Nd3WO6(BO3) (P63) / DFT (r2SCAN) / F_vib(50 K) 74 meV/atom / F_vib(100 K) 73 meV/atom / F_vib(200 K) 63 meV/atom / F_vib(298 K) 46 meV/atom / F_vib(600 K) -40 meV/atom / F_vib(1000 K) -208 meV/atom